TaNb3P8 [P1] by DFT-PBEsol → volume 15.6 Å³ per atom